DFT results

When silver aluminium selenide(11-20) surface in P3m1, no. 156 (film 3.7 angstroms in thickness) is calculated with hybrid DFT (HSE06), the mean nearest-neighbour (NN) spacing is 2.457 Å, the slab thickness d between the centres of the outermost atoms is 2.445 Å and the minimum interatomic distance is 2.430 Å.
When Sc3IrRh2Sn3(10-10) surface in P-62m, no. 189 (film 6.4 angstroms in thickness) is calculated with DFT (LDA), the WF is 3.7 eV.
When substitutional O on the N site (next to 6 Zr) in HfZr3N4 in P4/mmm, no. 123 (1 of 16 replaced) is calculated with DFT (r2SCAN), the mean density of states in a window of roughly ±0.4 eV centred on EF is 0.334 states/eV per atom.
When the (010) surface of KSnH in P21/m (6.9 Å film) is calculated with HLE16, the calculated energy band gap is 1.6 eV.
When B3P2As(11-20) surface in P3m1, no. 156 (film 6.5 angstroms in thickness) is calculated with DFT (r2SCAN), the calculated energy band gap is 0.8 eV.
When a neutral vacant K site in K2CuP in Cmcm, no. 63 (32-site supercell) is calculated with EV93, the net spin magnetisation per cell is 0.993 μB and the max. atomic spin moment ms is 0.047 μB.
We ran hybrid DFT (HSE06) on substitutional Eu on the Sr site (next to 6 As and 6 Cu) in Sr3Cu2Fe2As4 in P-3m1, no. 164 (1 of 9 replaced) and found that its mean density of states in a window of roughly ±0.4 eV centred on EF is 0.130 states/eV per atom, its degree of spin polarisation around EF is -47.11 %, its net spin magnetisation per cell is 30.67 μB and its max. atomic spin moment ms is 6.974 μB.
When CaPtGe in P-62m, no. 189 is calculated with hybrid DFT (HSE06), the mean density of states in a window of roughly ±0.2 eV centred on EF is 0.309 states/eV per atom.
When RbPbTlBr6(11-20) surface in P312, no. 149 (film 3.8 angstroms in thickness) is calculated with PBEsol+D3(BJ), the E_vac − E_VBM is 6.5 eV.
When the (001) surface of SnGeO4 in C2/m (14.8 Å film) is calculated with DFT (PBEsol), the calculated energy band gap is 2.3 eV.
We ran rev-vdW-DF2 on Hf5SSe9 in Cm and found that its volume is 25 Å^3/atom.
We ran DFT (PBEsol) on neutral antisite In on the Sb sublattice in In3GaAs3Sb in P1, no. 1 (32-atom supercell, elemental reference states) and found that its defect formation energy is 1.3 eV.
When the (110) surface of MgNiN in P4/mmm (13.2 Å film) is calculated with DFT (PBEsol), the mean nearest-neighbour (NN) spacing is 1.906 Å, the slab thickness d between the centres of the outermost atoms is 11.18 Å and the minimum interatomic distance is 1.770 Å.
We ran hybrid DFT (HSE06) on a neutral vacant Ag site (site 2 of 2) in Ag4GeSb3Te8 in R-3m, no. 166 (32-site supercell) and found that its mean density of states in a window of roughly ±0.4 eV centred on EF is 0.295 states/eV per atom.
When strontium tellurate(001) surface in C2/c, no. 15 (film 8.2 angstroms in thickness) is calculated with HSE03, the calculated energy band gap is 2.6 eV.
When K3BAs2(110) surface in C2/c, no. 15 (film 19.0 angstroms in thickness) is calculated with DFT (LDA) (remark: doubtful: it includes the strain energy of another functional's geometry), the specific surface energy is 0.3 J/m^2.
When Y2PdGe in P21/m, no. 11 is calculated with DFT (PBEsol), the bulk modulus is 88 GPa.
When a neutral vacant Hf site (next to 3 S, 2 Se and 1 Te) in Hf3S2SeTe3 in Cm, no. 8 (27-atom supercell, elemental reference states) is calculated with HSE06+D3(BJ) (remark: doubtful: it includes the strain energy of another functional's geometry), the defect formation energy is 6.1 eV.
When substitutional Mg on the Sc site (11-fold site) in Sc5Ga2Si in Fmmm, no. 69 (1 of 20 replaced) is calculated with rev-vdW-DF2 (remark: doubtful: it includes the strain energy of another functional's geometry), the ΔE_sub is 0.7 eV.
We ran DFT (r2SCAN) on Mg2Pt(101) surface in I4/mcm, no. 140 (film 14.7 angstroms in thickness) and found that its mean nearest-neighbour (NN) spacing is 2.656 Å, its slab thickness d between the centres of the outermost atoms is 13.14 Å and its minimum interatomic distance is 2.576 Å.
We ran mTASK on substitutional Ta on the Mo site in MgScMoO4 in Imma, no. 74 (12.5% Ta doping) (remark: doubtful: the cells may differ in a second way, such as a distortion that only some of them made, so their differences needn't come from the stated change) and found that its mean density of states in a window of roughly ±0.4 eV centred on EF is 0.319 states/eV per atom.
We ran rVV10 on an atomically thin sheet of SnZnTe2 in P63mc, no. 186 (1-layer-thick film) (remark: doubtful) and found that its electron effective mass is 0.34 m_e.
We ran DFT (PBEsol) on neutral antisite Ta on the Cu sublattice in Ta4CuGa in P4/mcc, no. 124 (24-atom supercell, elemental reference states) and found that its defect formation energy is 1.6 eV.
We ran PET-OMAD-S (machine-learned potential) on the (110) surface of ScHfAu4 in P4/mmm (9.9 Å film) and found that its specific surface energy is 1.2 J/m^2.
When a neutral vacant Hg site (site 3 of 4) in CdHg4Zn3S8 in P3m1, no. 156 (48-site supercell) is calculated with DFT (PBEsol) (remark: doubtful), the net spin magnetisation per cell is 0.184 μB and the max. atomic spin moment ms is 0.085 μB.
We ran SevenNet-0 (machine-learned potential) on MgMn2Zn3Se6 in P-62m, no. 189 and found that its volume is 23 Å^3/atom.
When NbAu4 in I4/m, no. 87 is calculated with MACE-MPA-0 (machine-learned potential), the volume is 18 Å^3/atom.
We ran PET-OMat-S (machine-learned potential) on a neutral vacant Pb site (next to 3 S and 3 Te) in Pb3S2Te in P-1, no. 2 (24-atom supercell, elemental reference states) and found that its defect formation energy is 1.8 eV.
We ran hybrid DFT (HSE06) on Br substituting for Te (site 1 of 4) in TaMoSe2Te2 in P3m1 (1 in 12) (remark: doubtful) and found that its net spin magnetisation per cell is 5.246 μB and its max. atomic spin moment ms is 0.523 μB.
We ran DFT (PBEsol) on Mg4Te3SO16 in P-43m and found that its calculated energy band gap is 2.8 eV.
We ran MACE-MPA-0 (machine-learned potential) on a Fe substitutional (6-fold site) in alpha-rhombohedral boron (1 of 48 replaced) and found that its ΔE_sub is 2.1 eV.
We ran DFT (r2SCAN) on Sc5SiSe4 in I4/m and found that its heat of formation is -1.7 eV per atom.